First-principles data

Formula; System; Method; Remark; Result
gaseous Ti(NEtMe)4; name: tetrakis(ethylmethylamido)titanium; G0W0@ωB97X-D3(BJ)//ωB97X-D3(BJ); not checked against measurements; "binding energy of occupied level 13 (counted from the highest, with levels of like energy grouped) 16.1 eV; binding energy of occupied level 14 (counted from the highest, with levels of like energy grouped) 18.8 eV; binding energy of occupied level 15 (counted from the highest, with levels of like energy grouped) 21.3 eV; binding energy of occupied level 16 (counted from the highest, with levels of like energy grouped) 23.5 eV; binding energy of occupied level 17 (counted from the highest, with levels of like energy grouped) 26.7 eV"
gaseous W(CO)5(NH3); name: amminepentacarbonyltungsten; G0W0@ωB97X-D3(BJ)//ωB97X-D3(BJ); not checked against measurements; "binding energy of occupied level 13 (counted from the highest, with levels of like energy grouped) 18.4 eV; binding energy of occupied level 14 (counted from the highest, with levels of like energy grouped) 18.9 eV; binding energy of occupied level 15 (counted from the highest, with levels of like energy grouped) 29.6 eV; binding energy of occupied level 16 (counted from the highest, with levels of like energy grouped) 33.2 eV; binding energy of occupied level 17 (counted from the highest, with levels of like energy grouped) 34.1 eV"
gaseous Y(EtCp)3; name: tris(ethylcyclopentadienyl)yttrium; G0W0@ωB97X-D3(BJ)//ωB97X-D3(BJ); not checked against measurements; "binding energy of occupied level 13 (counted from the highest, with levels of like energy grouped) 16.4 eV; binding energy of occupied level 14 (counted from the highest, with levels of like energy grouped) 17.1 eV; binding energy of occupied level 15 (counted from the highest, with levels of like energy grouped) 17.7 eV; binding energy of occupied level 16 (counted from the highest, with levels of like energy grouped) 20.2 eV; binding energy of occupied level 17 (counted from the highest, with levels of like energy grouped) 21.9 eV; binding energy of occupied level 18 (counted from the highest, with levels of like energy grouped) 24.5 eV"
gaseous FeCl2(CO)2; name: dicarbonyldichloroiron; G0W0@ωB97X-D3(BJ)//ωB97X-D3(BJ); not checked against measurements; "binding energy of occupied level 13 (counted from the highest, with levels of like energy grouped) 13.9 eV; binding energy of occupied level 14 (counted from the highest, with levels of like energy grouped) 14.5 eV; binding energy of occupied level 15 (counted from the highest, with levels of like energy grouped) 16.1 eV; binding energy of occupied level 16 (counted from the highest, with levels of like energy grouped) 16.6 eV; binding energy of occupied level 17 (counted from the highest, with levels of like energy grouped) 17.0 eV; binding energy of occupied level 18 (counted from the highest, with levels of like energy grouped) 17.3 eV"
gaseous LaCl2(OtBu); name: (tert-butoxo)dichlorolanthanum; G0W0@ωB97X-D3(BJ)//ωB97X-D3(BJ); not checked against measurements; "binding energy of occupied level 13 (counted from the highest, with levels of like energy grouped) 22.6 eV; binding energy of occupied level 14 (counted from the highest, with levels of like energy grouped) 22.7 eV; binding energy of occupied level 15 (counted from the highest, with levels of like energy grouped) 23.2 eV; binding energy of occupied level 16 (counted from the highest, with levels of like energy grouped) 24.3 eV; binding energy of occupied level 17 (counted from the highest, with levels of like energy grouped) 26.6 eV; binding energy of occupied level 18 (counted from the highest, with levels of like energy grouped) 26.8 eV"
gaseous RhCp(CO)(SMe2); name: carbonyl(cyclopentadienyl)(dimethyl sulfide)rhodium; G0W0@ωB97X-D3(BJ)//ωB97X-D3(BJ); not checked against measurements; "binding energy of occupied level 13 (counted from the highest, with levels of like energy grouped) 14.6 eV; binding energy of occupied level 14 (counted from the highest, with levels of like energy grouped) 14.8 eV; binding energy of occupied level 15 (counted from the highest, with levels of like energy grouped) 15.1 eV; binding energy of occupied level 16 (counted from the highest, with levels of like energy grouped) 15.7 eV; binding energy of occupied level 17 (counted from the highest, with levels of like energy grouped) 15.8 eV; binding energy of occupied level 18 (counted from the highest, with levels of like energy grouped) 17.3 eV"
gaseous Mo(dmae)2; name: bis(2-dimethylaminoethoxo)molybdenum; G0W0@ωB97X-D3(BJ)//ωB97X-D3(BJ); "not checked against measurements; a ground state's spin is unsure"; "binding energy of occupied level 13 (counted from the highest, with levels of like energy grouped) 11.1 eV; binding energy of occupied level 14 (counted from the highest, with levels of like energy grouped) 12.4 eV; binding energy of occupied level 15 (counted from the highest, with levels of like energy grouped) 12.6 eV; binding energy of occupied level 16 (counted from the highest, with levels of like energy grouped) 12.8 eV; binding energy of occupied level 17 (counted from the highest, with levels of like energy grouped) 12.8 eV; binding energy of occupied level 18 (counted from the highest, with levels of like energy grouped) 13.2 eV"
gaseous TaCl4(OEt); name: tetrachloro(ethoxo)tantalum; G0W0@ωB97X-D3(BJ)//ωB97X-D3(BJ); not checked against measurements; "binding energy of occupied level 13 (counted from the highest, with levels of like energy grouped) 14.4 eV; binding energy of occupied level 14 (counted from the highest, with levels of like energy grouped) 14.5 eV; binding energy of occupied level 15 (counted from the highest, with levels of like energy grouped) 15.8 eV; binding energy of occupied level 16 (counted from the highest, with levels of like energy grouped) 17.2 eV; binding energy of occupied level 17 (counted from the highest, with levels of like energy grouped) 17.4 eV; binding energy of occupied level 18 (counted from the highest, with levels of like energy grouped) 21.4 eV"
gaseous PtCl2(tmeda); name: dichloro(tetramethylethylenediamine)platinum; G0W0@ωB97X-D3(BJ)//ωB97X-D3(BJ); not checked against measurements; "binding energy of occupied level 13 (counted from the highest, with levels of like energy grouped) 14.5 eV; binding energy of occupied level 14 (counted from the highest, with levels of like energy grouped) 15.0 eV; binding energy of occupied level 15 (counted from the highest, with levels of like energy grouped) 15.3 eV; binding energy of occupied level 16 (counted from the highest, with levels of like energy grouped) 16.2 eV; binding energy of occupied level 17 (counted from the highest, with levels of like energy grouped) 16.7 eV; binding energy of occupied level 18 (counted from the highest, with levels of like energy grouped) 17.3 eV"
gaseous CoCl2(NH3); name: amminedichlorocobalt; G0W0@ωB97X-D3(BJ)//ωB97X-D3(BJ); not checked against measurements; "binding energy of occupied level 13 (counted from the highest, with levels of like energy grouped) 13.1 eV; binding energy of occupied level 14 (counted from the highest, with levels of like energy grouped) 14.2 eV; binding energy of occupied level 15 (counted from the highest, with levels of like energy grouped) 14.2 eV; binding energy of occupied level 16 (counted from the highest, with levels of like energy grouped) 14.6 eV; binding energy of occupied level 17 (counted from the highest, with levels of like energy grouped) 14.7 eV; binding energy of occupied level 18 (counted from the highest, with levels of like energy grouped) 15.5 eV"
gaseous Sn(iPr)(NMe2)2; name: bis(dimethylamido)(isopropyl)tin; G0W0@ωB97X-D3(BJ)//ωB97X-D3(BJ); not checked against measurements; "binding energy of occupied level 13 (counted from the highest, with levels of like energy grouped) 13.4 eV; binding energy of occupied level 14 (counted from the highest, with levels of like energy grouped) 13.6 eV; binding energy of occupied level 15 (counted from the highest, with levels of like energy grouped) 13.9 eV; binding energy of occupied level 16 (counted from the highest, with levels of like energy grouped) 14.7 eV; binding energy of occupied level 17 (counted from the highest, with levels of like energy grouped) 14.8 eV; binding energy of occupied level 18 (counted from the highest, with levels of like energy grouped) 15.1 eV"
gaseous PEt2; name: diethylphosphorus; G0W0@ωB97X-D3(BJ)//ωB97X-D3(BJ); not checked against measurements; "binding energy of occupied level 13 (counted from the highest, with levels of like energy grouped) 17.7 eV; binding energy of occupied level 14 (counted from the highest, with levels of like energy grouped) 20.1 eV; binding energy of occupied level 15 (counted from the highest, with levels of like energy grouped) 21.4 eV; binding energy of occupied level 16 (counted from the highest, with levels of like energy grouped) 24.2 eV; binding energy of occupied level 17 (counted from the highest, with levels of like energy grouped) 24.7 eV"
gaseous GaCl(NEt2); name: chloro(diethylamido)gallium; G0W0@ωB97X-D3(BJ)//ωB97X-D3(BJ); not checked against measurements; "binding energy of occupied level 13 (counted from the highest, with levels of like energy grouped) 14.6 eV; binding energy of occupied level 14 (counted from the highest, with levels of like energy grouped) 15.9 eV; binding energy of occupied level 15 (counted from the highest, with levels of like energy grouped) 16.2 eV; binding energy of occupied level 16 (counted from the highest, with levels of like energy grouped) 19.4 eV; binding energy of occupied level 17 (counted from the highest, with levels of like energy grouped) 20.7 eV; binding energy of occupied level 18 (counted from the highest, with levels of like energy grouped) 23.0 eV"
gaseous SiCl3(NEt2); name: trichloro(diethylamino)silane; G0W0@ωB97X-D3(BJ)//ωB97X-D3(BJ); -; "binding energy of occupied level 13 (counted from the highest, with levels of like energy grouped) 14.9 eV; binding energy of occupied level 14 (counted from the highest, with levels of like energy grouped) 15.3 eV; binding energy of occupied level 15 (counted from the highest, with levels of like energy grouped) 16.5 eV; binding energy of occupied level 16 (counted from the highest, with levels of like energy grouped) 16.6 eV; binding energy of occupied level 17 (counted from the highest, with levels of like energy grouped) 17.8 eV; binding energy of occupied level 18 (counted from the highest, with levels of like energy grouped) 20.0 eV"